Simulation summary

[HISS] monoclinic hafnium dioxide, molybdenum at an interstitial site, total spin moment of 1 μB in the +3 charge state and 2 μB in the +2 charge state, with a metastable structure in the +2 charge state (remark: a lower electronic state was found; such values missed their lab check): vertical emission energy for radiative electron capture at charge state +3 = 1.38 eV, vertical absorption energy for exciting an electron from the defect at charge +2 to the conduction band = 4.41 eV
[rev-vdW-DF2//r²SCAN+rVV10] HfCp(NMe2)3 adsorbed on Si(100)-(2×1), with one Cl on each dimer atom, not dissociated, surface concentration 0.85E14 cm-2 (remark: not checked against measurements; the gap nearly closes, so it's sensitive to the cell and method): adsorption energy (negative if bound) = -0.56 eV
[RPBE//r²SCAN+rVV10] bare Pt(111) surface, reaction Ru(dmbd)(CO)3 → C9H9O3Ru* + H* (by C-H scission; Ru(dmbd)(CO)3 = tricarbonyl(2,3-dimethylbutadiene)ruthenium), cell footprint 1.07 nm² (remark: r2SCAN+rVV10 missed its lab check on barriers; its electronic state is in doubt; the adsorbed molecule has a nearly broken bond): activation barrier from the adsorbed state = 0.72 eV
[LAK on r²SCAN geometries] indium zinc oxide (amorphous, 1 In per 5 Zn), interstitial H (charge 0; as H on metal; nearest metals Zn at 1.6 Å, Zn at 1.8 Å, In at 2.7 Å, Zn at 2.9 Å and Zn at 2.9 Å) (remark: not checked against measurements; a learned potential made the glass; the structure isn't a minimum in HSE06; this form is never the stable one in HSE06): standard deviation of the full EPR spectrum due to In, Ga and H hyperfine splittings = 13.8 mT, overall ESR hyperfine broadening from In, Ga and H nuclei (standard deviation σ, single dominant nucleus excluded) = 7.9 mT, unpaired-spin participation ratio relative to the cell size (about 150 atoms) = 0.070
[PBEsol ΔSCF on r²SCAN+rVV10 geometries] Si0.5Ge0.5(100)-(2×1), with one H on each dimer atom, F atom (in C4F6; bonded to C; F-C 1.34 Å; one of 3 alike) of reacted hexafluorobutadiene (inserted into a surface Ge-Si bond), coverage 0.82 per nm² (remark: not checked against measurements; one random arrangement of the alloy; other products may be lower): F 1s core-level shift relative to F bonded to C in gas-phase C4F6 (heavy-atom neighbor at 1.35 Å) = -1.70 eV
[r²SCAN-D4//ωB97X-D3(BJ)] gaseous SiH3(Me-amd), name: (N,N'-dimethylacetamidinato)silane (remark: not checked against measurements): first vertical ionization energy = 7.93 eV, adiabatic ionization energy (rearranged cation) = 7.07 eV
[optB88-vdW//rev-vdW-DF2] ring-C6 adsorbed on Ru(10-15), ring-C6: a ring of bare carbon atoms (remark: the same calculation in rev-vdW-DF2 missed its lab check): energy of formation from CH4(g) and H2(g) = 9.54 eV
[RPBE//rev-vdW-DF2] CH3NC adsorbed on the Al/Rh-terminated RhAl(110) surface (remark: the same calculation in rev-vdW-DF2 missed its lab check): ΔEf (vs. CH4(g), NH3(g), H2(g)) = 3.05 eV
[r²SCAN ΔSCF on r²SCAN+rVV10 geometries] OH-terminated amorphous InGaZnO4 (6.9 OH nm⁻²), Ga atom (in Cl2Ga; bonded to 2 Cl, and to 2 O of the surface) of reacted GaCl3 (split into Cl2Ga (on O) and Cl (on Zn)), at a coverage of 0.86/nm² (remark: its lab check passed, but had no case like this; one small patch, and a learned potential made the glass; the surface is metastable, as it has a lower form; other products may be lower): ΔEB(Ga 2p3/2) relative to the substrate line = 1.70 eV, initial-state contribution to the Ga 2p3/2 core-level shift relative to the substrate peak = 1.38 eV, final-state term of ΔEB(Ga 2p3/2) relative to the substrate peak = 0.32 eV
[ωB97M-V//ωB97X-D3(BJ)] SiF⁻ + I dissociation channel of isolated SiFI⁻ (remark: not checked against measurements): fragmentation energy at 0 K = 3.41 eV
[DFT (r2SCAN)] amorphous In-Ga-Zn-O (In:Ga:Zn = 1:2:1), Zn atom (bonded to 5 O; 2.73 Å from the defect) at interstitial H (charge -1; as a hydroxyl; nearest metals Zn at 2.4 Å, Ga at 2.5 Å, Zn at 2.6 Å, Ga at 2.7 Å and Zn at 2.7 Å) (remark: not checked against measurements; a learned potential made the glass; it may ionize in a larger cell; metals trap two of the electrons, and in HSE06 such forms are almost never as stable as charge +1; without the cell's charged background, about 0.2 eV higher per unit of positive charge; with the core hole its sign may differ): ΔEB(Zn 1s, initial state) with respect to the pristine-film Zn average = -0.08 eV, ΔEB(Zn 1s, initial state) with respect to the same site in the defect-free cell = 0.04 eV
[DFT-PBEsol] P21/c monoclinic phase of HfO2 with Y dopants on 6.25% of cation sites and Nb co-dopants on 6.25%, fully relaxed Hf28Y2Nb2O64 supercell, one special quasi-random structure (remark: not checked against measurements): smallest pseudocubic lattice constant = 5.108 Å, intermediate axis length of the pseudocubic unit cell = 5.185 Å, max(apc, bpc, cpc) = 5.279 Å
[r²SCAN-D4//ωB97X-D3(BJ)] dissociative ionization of gaseous Rh(CO)(PH3) to Rh(CO)⁺ + PH3 + 2e⁻ by electron impact (remark: not checked against measurements): 0 K thermochemical limit for the reaction = 9.45 eV
[rev-vdW-DF2] NH2/NH-terminated β-Si3N4(0001) (6.0 NH2 nm⁻², 6.0 NH nm⁻²), band of the torsion of CH3 bonded to N (mixed with the torsion of CH3 bonded to C; 2 modes per cell) at the reacting site after the step N-H* + Hf(NEtMe)4 → N-Hf(NEtMe)3* + HNEtMe, cell covering 1.5 square nanometres (remark: such values missed their lab check in r2SCAN+rVV10; the product may have lower forms; less sure, as it couples to atoms that were held): intensity-weighted average harmonic wavenumber = 311 1/cm
[r²SCAN+rVV10] layered hexagonal (held flat) ZnO with Mg on 41.7% of the cation sites, stress-free, one quasi-random Zn28Mg20O48 cell: mean qB(Zn) = 1.30 e, mean qB(Mg) = 1.74 e, mean qB(O) = -1.48 e
[PBE0-D3(BJ)/SMD//B3LYP-D4 with no outer waters] the aqueous equilibrium [Sn(H2O)5]²⁺ + C2O4²⁻ ⇌ [Sn(C2O4)(H2O)2] + 3 H2O, ligand, in any protonation state: oxalate (remark: the same calculation in ωB97M-V/SMD missed its lab check; the method's mean absolute error on like measurements is 8.8 log units): log stability constant (log₁₀ K) at 25 °C = 20.9